Calculated properties

| Crystal | Symmetry | Case | Functional | Remark | Result |
|---|---|---|---|---|---|
| tetragonal Ga15In16PtSb32 | I-4m2 | - | r2SCAN+rVV10 | - | net magnetic moment 0.00 μB/atom |
| orthorhombic LaNi5Si3 | Cmcm | - | DFT (r2SCAN) | - | volume 13.9 Å³/atom |
| tetragonal Co2GeMn (112) | P4/mmm | - | DFT (r2SCAN) | - | work function 4.13 eV |
| monoclinic As3SbSi2Zn2 | C2 | vanadium-on-silicon substitution | the study of a defect (r2SCAN, against HSE06's band edges) | - | defect's formation energy in mid-gap, under the growth that favours it 1.68 eV; defect's formation energy in mid-gap on its cheapest site, under the growth that favours it 1.68 eV |
| rock-salt tantalum(IV) carbide (100) | Fm-3m | - | DFT (r2SCAN) | on (100), N next to Ta, H to C | energy of NH3's fragments side by side in r2SCAN 0.04 eV |
| rhombohedral CdIn4Sb4Se | R3m | oxygen in an interstitial position (O_i) | the study of a defect (r2SCAN+rVV10, against HSE06's band edges) | - | defect's formation energy in mid-gap, under the growth that favours it 1.74 eV; interstitial's formation energy in mid-gap, from its element -1.17 eV |
| trigonal Ga4K2O7 (10-10) | P-31m | - | r2SCAN+rVV10 | - | semilocal electron affinity 1.60 eV; semilocal ionisation energy 5.42 eV |
| monoclinic AsInTe3 | P2_1/m | - | optB86b-vdW | - | volume 29.8 Å³/atom |